Simulation summary

B6N5P in #25 was studied in r2SCAN, where its cell parameter a equals 2.666 Å, its b lattice parameter equals 8.088 Å and its lattice constant c equals 3.767 Å.

Ge6SSe4Te in #1 was studied in PBEsol, where its cell parameter a equals 3.938 Å, its b lattice parameter equals 6.815 Å and its lattice constant c equals 10.71 Å.

Within r2SCAN, Mg_Si in C54-TiSi2 (1/24 substitution) is found to have a cell parameter a of 4.809 Å, a b lattice parameter of 8.255 Å, a lattice constant c of 8.576 Å, a mean dopant-site bond length (CN = 10) of 2.729 Å and a change in average atomic volume of 1.657 %.

Zr substituting for Hf in HfTiAl2 in P4/mmm (1 in 8) was studied in r2SCAN, where its cell parameter a equals 4.100 Å, its lattice constant c equals 4.142 Å, its mean dopant-site bond length (CN = 12) equals 2.919 Å and its change in average atomic volume equals 0.234 %.

Within r2SCAN, GaSc3Mg2O8 in #8 is found to have a cell parameter a of 17.04 Å, a b lattice parameter of 3.336 Å and a lattice constant c of 5.781 Å.

In the lab, Cu2GeS3 (low-temperature) shows a density of 4.46 g/cm³. Cu2GeS3 in #43 was studied in r2SCAN, where its cell parameter a equals 7.462 Å, its b lattice parameter equals 22.41 Å, its lattice constant c equals 10.48 Å, its density equals 4.484 g/cc, its mean NN distance equals 2.247 Å and its min. internuclear distance equals 2.204 Å.

Within HSE06, Ge_O (2-fold site) in BaSi4O9 in #188 (1/18 substitution) is found to have a cell parameter a of 6.664 Å, a lattice constant c of 9.405 Å, a mean dopant-site bond length (CN = 2) of 2.267 Å and a change in average atomic volume of 4.238 %.

Within HSE06, Al4Cs4AsTe7 in #1 (pair arrangement: intermediate) is found to have a cell parameter a of 10.60 Å, a b lattice parameter of 10.59 Å, a lattice constant c of 14.02 Å and a closest separation of the As atom pair of 5.689 Å.

Al_C in Sn2Si5C in #6 (1/4 substitution) was studied in r2SCAN, where its cell parameter a equals 6.722 Å, its b lattice parameter equals 3.888 Å, its lattice constant c equals 6.904 Å, its mean dopant-site bond length (CN = 4) equals 2.580 Å and its change in average atomic volume equals 3.501 %.

Within r2SCAN, N substituting for O (next to 2 Ge) in YAlGeO5 in Pbam (1 in 20) is found to have a cell parameter a of 7.194 Å, a b lattice parameter of 8.383 Å, a lattice constant c of 5.646 Å, a mean dopant-site bond length (CN = 2) of 1.918 Å and a change in average atomic volume of 0.529 %.

In the lab, InTi3 (P63/mmc) shows a = 5.89 Å (D0_19 (Ni3Sn type), 298 K, X-ray diffraction). Ni3Sn-type InTi3 was studied in r2SCAN, where its cell parameter a equals 5.899 Å and its lattice constant c equals 4.772 Å.

AgPt12Mg3 in #123 was studied in r2SCAN, where its cell parameter a equals 3.950 Å and its lattice constant c equals 15.68 Å.

Within r2SCAN, Zn_Ga in GaCoFeHf in #216 (1/8 substitution) is found to have a cell parameter a of 5.959 Å, a mean dopant-site bond length (CN = 8) of 2.594 Å and a change in average atomic volume of 0.049 %.

Mn_Cr in PdPtRhCr in #99 (1/8 substitution) was studied in PBEsol, where its cell parameter a equals 2.682 Å, its lattice constant c equals 7.608 Å, its mean dopant-site bond length (CN = 12) equals 2.620 Å and its change in average atomic volume equals 0.100 %.

P_N in PtFe3N in #166 (1/7 substitution) was studied in r2SCAN, where its cell parameter a equals 5.500 Å, its lattice constant c equals 6.769 Å, its mean dopant-site bond length (CN = 6) equals 2.161 Å and its change in average atomic volume equals 3.826 %.

Within r2SCAN, Sc_In in zinc-blende InP in #216 (1/16 substitution) is found to have a cell parameter a of 5.908 Å, a mean dopant-site bond length (CN = 4) of 2.560 Å and a change in average atomic volume of 0.163 %.